| Compound | Symmetry | Case | Method | Remark | Specific surface energy [J/m²] |
|---|---|---|---|---|---|
| Pd2Sc3 | P4/mmm | (110) surface plane, thickness t = 9.2 Å | N12 | doubtful: it includes the strain energy of another functional's geometry | 1.30 |